{"formula": "rhombohedral indium monoselenide (0001)/La3TaO7(110) junction", "xc": "r2SCAN+rVV10", "ideal work of separation [J/m^2]": 0.29, "shortest interatomic distance across the interface [Å]": 2.97, "interface dipole barrier [eV]": 0.26}
{"formula": "Pna21 MgSiN2(010) on P-4m2 Si3Ge(112) [diamond structure (110)]", "xc": "r2SCAN+rVV10", "ideal work of separation [J/m^2]": 2.14, "shortest interatomic distance across the interface [Å]": 1.77, "interface dipole barrier [eV]": -1.21}
{"formula": "Pbcn W2C(111) on Fm-3m NbC(100)", "xc": "r2SCAN+rVV10", "ideal work of separation [J/m^2]": 3.57, "shortest interatomic distance across the interface [Å]": 2.00, "work function of W2C minus that of NbC [eV]": 0.78}
{"formula": "Pm-3m SrTl(111) on Fm-3m ZrO2(111)", "xc": "r2SCAN+rVV10", "remark": "this method failed a lab check: work of separation", "ideal work of separation [J/m^2]": 0.76}
{"formula": "MgAg(111)/strontium nitride bromide (0001) junction", "xc": "r2SCAN+rVV10", "remark": "this method failed a lab check: work of separation", "ideal work of separation [J/m^2]": 0.42}
{"formula": "bismuth oxyselenide (103)/antimony selenide (101) junction", "xc": "r2SCAN+rVV10", "ideal work of separation [J/m^2]": 0.50, "shortest interatomic distance across the interface [Å]": 2.68, "interface dipole barrier [eV]": -0.49}
{"formula": "holmium(10-10)/barium magnesium niobate (01-11) junction", "xc": "r2SCAN+rVV10", "remark": "this method failed a lab check: work of separation", "ideal work of separation [J/m^2]": 2.53}
{"formula": "I-42d CuGaTe2(103) on C2/m Al2O3(100)", "xc": "r2SCAN+rVV10", "ideal work of separation [J/m^2]": 0.28, "shortest interatomic distance across the interface [Å]": 2.07, "interface dipole barrier [eV]": 0.29}
{"formula": "Fm-3m NiSi2(110) on Fm-3m YSe(100)", "xc": "r2SCAN+rVV10", "ideal work of separation [J/m^2]": 1.70, "shortest interatomic distance across the interface [Å]": 2.68, "work function of NiSi2 minus that of YSe [eV]": 1.90}
{"formula": "film of silver(001) on Hf-ended strontium hafnate (101)", "xc": "r2SCAN+rVV10", "remark": "this method failed a lab check: a work of adhesion's change between two substrates", "ideal work of separation [J/m^2]": 1.17, "adhesion energy Wad (capped at twice the metal's surface energy) [J/m^2]": 1.17, "equilibrium wetting angle θeq [degrees]": 96}
{"formula": "I4/mcm Co2B(110) on P4/mmm MnPd(110)", "xc": "r2SCAN+rVV10", "ideal work of separation [J/m^2]": 3.63, "shortest interatomic distance across the interface [Å]": 2.48, "work function of Co2B minus that of MnPd [eV]": 0.81}
{"formula": "film of yttrium(0001) on Mo-ended dimolybdenum boride (001)", "xc": "r2SCAN+rVV10", "ideal work of separation [J/m^2]": 3.40, "adhesion energy Wad (capped at twice the metal's surface energy) [J/m^2]": 2.42, "equilibrium wetting angle θeq [degrees]": 0, "equilibrium interfacial distance d0 [Å]": 2.41}
{"formula": "C2/c Cu6Sn5(001) on F-43m ZrCoBi(110)", "xc": "r2SCAN+rVV10", "remark": "this method failed a lab check: work of separation", "ideal work of separation [J/m^2]": 2.05}
{"formula": "copper dialuminide (110)/BaCu2Se2(001) junction", "xc": "r2SCAN+rVV10", "remark": "this method failed a lab check: work of separation", "ideal work of separation [J/m^2]": 1.76}
{"formula": "LSO(10-1)/KHgF3(100) junction", "xc": "r2SCAN+rVV10", "ideal work of separation [J/m^2]": 1.96, "shortest interatomic distance across the interface [Å]": 2.06, "interface dipole barrier [eV]": 1.55}
{"formula": "P21/c HfO2(11-1) on P63mc CdS(10-10)", "xc": "r2SCAN+rVV10", "ideal work of separation [J/m^2]": 0.74, "shortest interatomic distance across the interface [Å]": 2.35, "interface dipole barrier [eV]": -0.51}